We ran TASK on interstitial O near the interface of amorphous HfO2 on amorphous Al2O3 (5.5 Å into the amorphous Al2O3 from interface 1, bonded to 1 Al + 1 O at charge +1, bonded to 3 Al at charge -2) (remark: one site in one model; a metastable level in HSE06; not converged with the cell's size; the same calculation in HSE06 missed its lab check) and found that its ε(-1/-2) − E_VBM, a-HfO2 is 1.07 eV.